DFT results

1. TiAu4 [I4/m], -3% uniaxial strain along [110]: HSE12 N(E) within ~0.2 eV of EF 0.329 states/eV per atom, E_strain 3.963 meV/atom, uniaxial stress (+ tensile, − compressive) -2.680 GPa
2. Rb2SnH5F [I4mm]: mBJ strong-absorption onset (α = 10 μm⁻¹) 6.879 eV, reflectivity R(λ = 589 nm) 4.076 %, refractive index at 589 nm 1.506, absorption index k at 589 nm 0.000, refractive index at 193 nm 1.819, absorption index k at 193 nm 0.035
3. VMoWReSe₈ [Pmm2, #25]: rVV10 N(E) within ~0.4 eV of EF 0.492 states/eV per atom
4. CoPdPt [Imm2]: PBEsol V/N 13.5 Å³ per atom
5. Co₃PtNi₂ [P2/m, #10], +2.25% uniaxial strain along [010]: LDA magnetic moment per atom 1.11 μB/atom
6. C₂N₄O₄Te₃ [C2/c, #15], +3% uniaxial strain along [100]: HSE06+D3 V/N 19.2 Å³ per atom
7. ScRhPb [Pnma, #62]: r2SCAN volumetric mass density 9.654 g/cm^3, nearest-neighbor distance averaged over all atoms 2.722 angstrom, unit cell dimension a 6.891 angstrom, lattice constant b 4.456 angstrom, unit-cell parameter c 7.956 angstrom, Pb-site bond length averaged over the 4 nearest neighbours 2.751 angstrom
8. PbPtO₄ [I4₁md, #109], on the lattice of SnPtO4: SCAN computed electronic band gap 1.10 eV
9. Mn₅Co₃B₈ [Cm, #8]: r2SCAN Mn-site bond length averaged over the 7 nearest neighbours 2.164 angstrom
10. CuZnSi₂O₆ [P3m1, #156]: PBEsol V/N 9.5 Å³ per atom
11. Cs2CoH4 [I4/mmm]: HSE06 (remark: doubtful: it includes the strain energy of another functional's geometry) E_f -0.19 eV/atom
12. VW3 [Immm], -2.4% biaxial strain in the (010) plane: MS2 N(E) within ~0.2 eV of EF 0.411 states/eV per atom, mean Fermi velocity ⟨vF⟩ 7.159 10⁵ m/s